Simulation summary

crystal & space group & method & computed band gap [eV] \\
\hline
Rb3Zn3H2F7 & No. 47 & hybrid DFT (HSE06) & 3.85 \\